Computed values

formula, space group, case, method, remark, ⁹¹Zr dipolar hyperfine term T (A∥ = a_iso + 2T) [MHz]
HfZrO4, Pc, "F on O's site next to N on O's site, polar orthorhombic phase, Hf and Zr in alternate (001) planes, charge +1, spin 1/2, on the O site with 1 Hf and 2 Zr at a mean 2.11 Å and the O site with 2 Hf and 1 Zr at a mean 2.11 Å, about C1 symmetry, nucleus: Zr with 6 O at 2.03 to 2.30 Å and 1 N at 2.22 Å, 2.22 Å from the atom with the most spin", r2SCAN on HSE06 geometries, this charge is never the stable one; the isotropic part lacks core polarization; in a test radical the isotropic part was over 25% off the all-electron value, -0.62
monoclinic ZrO2, P21/c, "Se on O's site, charge +1, spin 1/2, on the O site with 3 Zr at a mean 2.09 Å, about C1 symmetry, nucleus: Zr with 6 O at 2.03 to 2.25 Å and 1 Se at 2.95 Å, 2.95 Å from the atom with the most spin", DD-PBE0 on HSE06 geometries, this charge is never the stable one; the isotropic part lacks core polarization, -2.85
monoclinic hafnium oxide, #14, "S–Zr defect pair (S_O–Zr_Hf), charge +1, spin 1/2, on the O site with 3 Hf at a mean 2.08 Å, about C1 symmetry, nucleus: Zr with 6 O at 2.04 to 2.23 Å and 1 S at 2.89 Å, part of the defect, 2.89 Å from the atom with the most spin", HSE06, this charge is never the stable one; the isotropic part lacks core polarization, -2.98